GaB2Sb3 in P3m1 by PBEsol (remark: without LO-TO splitting) -> ω_max(Γ) 572 cm^-1